{"formula": "SrHf(AsO4)2 (101) surface", "sg": "C2/m", "case": "2 O termination above 2 O and As, from the bulk band edges", "xc": "DFT-r2SCAN", "ionisation energy [eV]": 7.83}